Computed values

formula  symmetry  system  functional  result
RbO2  No. 139  with the lattice vectors of BaO2  r2SCAN  density of states within about 0.2 eV of the Fermi level 1.849 states/eV per atom; mean Fermi velocity 1.106 10⁵ m/s
SrAl4  No. 139  -  r2SCAN+D3(BJ)  calculated band gap 0.00 eV
GaB2P3  No. 156  -  PBEsol  volume 14.1 Å³ per atom
InAuPdCu  No. 156  with the lattice vectors of InAuPdSn  PBEsol  resistivity from phonons at 300 K (in the basal plane) 15.57 μΩ cm; resistivity from phonons at 300 K (along c) 17.06 μΩ cm; electron-phonon coupling constant λ 0.452; electrons' mean free path at 300 K 8.579 nm